DFT-PBEsol gives the (010) facet of orthorhombic In₃GaAlP₅ (Imm2) (6.0 Å film) an electron affinity of 4.9 eV. DFT-PBEsol predicts that the (100) surface of ZrO2 (P42/nmc) (7.2 Å film) has an electron affinity of 2.5 eV. As measured, ZrO2 (phase not stated) has an electron affinity of 2.5 eV. DFT-PBE predicts that the (010) facet of orthorhombic LuSc₂N₃ (Immm) (4.6 Å film) has an electron affinity of 2.7 eV. DFT (LDA) gives a sheet of MnBi2Te4 (R-3m) (2 layers) an electron affinity of 4.2 eV.